DFT results

1. interfacial Cd occupying Al or Ga lattice sites in the AlN/GaN(0001) heterostructure, at a coverage of 2.85 × 10¹⁴ atoms cm⁻²: r2SCAN ΔE_seg (GaN bulk → interface) -0.07 eV, ΔE_seg (AlN bulk → interface) -0.16 eV, solute energy within AlN referenced to that within GaN 0.09 eV